First-principles data

formula  system  theory  remark  result
the aqueous cleavage of the Si-N bond of Si(NHSiH3)(NH2)2-NH2 (a cluster model of silicon nitride) by F⁻ with NH4⁺  3 further explicit waters, etchant at 1 mol/L, its parts already together, an alternative to the lowest path found, associative path  PBE0-D3(BJ)/SMD//B3LYP-D4  this method missed its lab check; ωB97M-V's Si-N barriers are far below those from measured etch rates  maximum Gibbs energy rise from the reactants or any minimum to a later transition state at 25 °C 44.4 kJ mol⁻¹
the aqueous cleavage of the Si-Si bond of SiF3-Si(SiH3)2GeH3 (a cluster model of SiGe) by F⁻  3 further explicit waters, etchant at 1 mol/L, an alternative to the lowest path found, associative path  ωB97M-V/C-PCM//B3LYP-D4  this method missed its lab check; rough, as a constrained structure stands in for a saddle  maximum Gibbs energy rise from the reactants or any minimum to a later transition state at 25 °C 44.8 kJ mol⁻¹
the aqueous cleavage of the Si-C bond of SiF3-CH2NH2 (a cluster model of a low-k film, as made or after a plasma) by HF2⁻  3 further explicit waters, etchant at 1 mol/L, associative path  ωB97M-V/C-PCM//B3LYP-D4  this method missed its lab check  maximum Gibbs energy rise from the reactants or any minimum to a later transition state at 25 °C 122.0 kJ mol⁻¹; log10 of the Eyring rate constant per bond (s⁻¹) at 25 °C and 1 M etchant -8.6
the aqueous cleavage of the Ge-Si bond of GeH2(SiH3)-SiH3 (a cluster model of SiGe) by HF  6 further explicit waters, etchant at 1 mol/L, direct path with no adduct  r2SCAN-D4/SMD//B3LYP-D4  this method missed its lab check; ωB97M-V's barriers for Ge and SiGe are far above those from measured etch rates  maximum Gibbs energy rise from the reactants or any minimum to a later transition state at 25 °C 165.3 kJ mol⁻¹; log10 of the Eyring rate constant per bond (s⁻¹) at 25 °C and 1 M etchant -16.2
the aqueous cleavage of the Si-O bond of Si(OH)2-O in the ring Si(OH)2O(SiH2O) (a cluster model of strained SiO2) by two HF  3 further explicit waters, etchant at 1 mol/L, its parts already together, an alternative to the lowest path found, associative path  ωB97M-V/C-PCM//B3LYP-D4  this method missed its lab check  maximum Gibbs energy rise from the reactants or any minimum to a later transition state at 25 °C 49.1 kJ mol⁻¹
Si–O bond scission by water in the low-k SiOCH cluster model Si(CH3)2F–OSiH3 under aqueous conditions  3 further explicit waters, in pure water, associative path  LC-ωPBE-D3(BJ)/SMD//B3LYP-D4  this method missed its lab check  maximum Gibbs energy rise from the reactants or any minimum to a later transition state at 25 °C 93.9 kJ mol⁻¹; log10 of the per-bond transition state theory rate in s⁻¹ at 25 °C in pure H2O -3.7
Si-Si bond breaking in SiHF-Si by H2O with H3PO4 assistance, edge site, ten-atom Si cage with H termination, (100)-face cluster model, aqueous  3 further explicit waters, etchant at 1 mol/L, an alternative to the lowest path found, associative path  LC-ωPBE-D3(BJ)/SMD//B3LYP-D4  this method missed its lab check  maximum Gibbs energy rise from the reactants or any minimum to a later transition state at 25 °C 121.2 kJ mol⁻¹
aqueous cleavage of the Si-O bond of SiF-O at a corner of the prism Si6O9, on the edge between its two triangles, whose other corners bear H (a cluster model of SiO2) by HF with H3O⁺  3 further explicit waters, etchant at 1 mol/L, its parts already together, associative path  PBE0-D3(BJ)/SMD//B3LYP-D4  this method missed its lab check  maximum Gibbs energy rise from the reactants or any minimum to a later transition state at 25 °C 68.9 kJ mol⁻¹; log10 of the Eyring rate constant per bond (s⁻¹) at 25 °C and 1 M preassociated etchant 0.7
cleavage of the Cd–Te bond by H3PO4 in water for the Cd(OH)(H2O)2-TeH cluster model of CdTe  3 further explicit waters, etchant at 1 mol/L, a path on which the metal first binds the new group  LC-ωPBE-D3(BJ)/SMD//B3LYP-D4  this method missed its lab check; the metal has fewer neighbors than in many solids, so may react far more easily than its film; the metal may hold too few waters; ωB97M-V's barriers on metals are below measured ones  maximum Gibbs energy rise from the reactants or any minimum to a later transition state at 25 °C 56.1 kJ mol⁻¹; log10 of the Eyring rate constant per bond (s⁻¹) at 25 °C and 1 M etchant 3.0
oxidation of SiH3–SnH3 (SiGeSn model cluster) at the Si–Sn bond by CH3COOOH(aq)  3 further explicit waters, etchant at 1 mol/L, a second alternative to the lowest path found, multistep oxidation  ωB97M-V/C-PCM//B3LYP-D4  this method missed its lab check; rough, as a constrained structure stands in for a saddle  maximum Gibbs energy rise from the reactants or any minimum to a later transition state at 25 °C 117.4 kJ mol⁻¹
aqueous silicon oxynitride etch step in which water breaks the Si-N bond of the model cluster Si(OSiH3)3-NHSiH3 with the help of NH3  3 further explicit waters, etchant at 1 mol/L, associative path  PBE0-D3(BJ)/SMD//B3LYP-D4  this method missed its lab check; ωB97M-V's Si-N barriers are far below those from measured etch rates  maximum Gibbs energy rise from the reactants or any minimum to a later transition state at 25 °C 56.3 kJ mol⁻¹; log10 of the Eyring rate constant per bond (s⁻¹) at 25 °C and 1 M etchant 2.9
H2O2-mediated Al-N cleavage of cluster Al(NH2)2(NH3)-NHAl(NH2)2(NH3) (modelling AlN) in aqueous solution, O-O bond kept  3 further explicit waters, etchant at 1 mol/L, an alternative to the lowest path found, a path on which the metal first binds the new group  PBE0-D3(BJ)/SMD//B3LYP-D4  this method missed its lab check; the metal has fewer neighbors than in many solids, so may react far more easily than its film; the metal may hold too few waters; ωB97M-V's barriers on metals are below measured ones; forms with a further bridge, which can be much lower, were left out  maximum Gibbs energy rise from the reactants or any minimum to a later transition state at 25 °C 55.2 kJ mol⁻¹
the aqueous cleavage of the Si-N bond of SiF2-NH in the ring SiF2NH(SiH2NH)3 (a cluster model of silicon nitride) by H3PO4  3 further explicit waters, etchant at 1 mol/L, a second alternative to the lowest path found, associative path  ωB97M-V/SMD//B3LYP-D4  this method missed its lab check; ωB97M-V's Si-N barriers are far below those from measured etch rates  maximum Gibbs energy rise from the reactants or any minimum to a later transition state at 25 °C 61.1 kJ mol⁻¹
cleavage of the In–N bond by HCl in water for the In(OH)2(H2O)-NHIn(OH)2(H2O) cluster model of InN  3 further explicit waters, etchant at 1 mol/L, its parts already together, a path on which the metal first binds the new group  ωB97M-V/SMD//B3LYP-D4  this method missed its lab check; the metal has fewer neighbors than in many solids, so may react far more easily than its film; the metal may hold too few waters; ωB97M-V's barriers on metals are below measured ones; forms with a further bridge, which can be much lower, were left out  maximum Gibbs energy rise from the reactants or any minimum to a later transition state at 25 °C 60.6 kJ mol⁻¹; log10 of the Eyring rate constant per bond (s⁻¹) at 25 °C and 1 M preassociated etchant 2.2
aqueous cleavage of the Si-O bond of Si(OH)2-O in the ring Si(OH)2O(SiH2O)4 (a cluster model of SiO2) by H2F3⁻  3 further explicit waters, etchant at 1 mol/L, associative path  LC-ωPBE-D3(BJ)/SMD//B3LYP-D4  this method missed its lab check  maximum Gibbs energy rise from the reactants or any minimum to a later transition state at 25 °C 46.0 kJ mol⁻¹; log10 of the Eyring rate constant per bond (s⁻¹) at 25 °C and 1 M etchant 4.7
aqueous Zr(OH)3-OZr(OH)3 + F⁻ reaction (Zr–O cleavage, ZrO2 cluster model)  1 further explicit water, etchant at 1 mol/L, a path on which the metal first binds the new group  LC-ωPBE-D3(BJ)/SMD//B3LYP-D4  this method missed its lab check; the metal has fewer neighbors than in many solids, so may react far more easily than its film; the metal may hold too few waters; with so few waters the barrier may be far off; ωB97M-V's barriers on metals are below measured ones; forms with a further bridge, which can be much lower, were left out  maximum Gibbs energy rise from the reactants or any minimum to a later transition state at 25 °C 61.6 kJ mol⁻¹; log10 of the Eyring rate constant per bond (s⁻¹) at 25 °C and 1 M etchant 2.0